Computed values

We ran r2SCAN+rVV10 on Ni4GeSi3 (No. 6) (remark: doubtful: it includes the strain energy of another functional's geometry) and found that its formation energy from the elements is -0.43 eV atom⁻¹.